## Mo2GeSi3 (Cm)
r²SCAN+SOC results
density of states within about 0.2 eV of the Fermi level: 0.075 states/eV per atom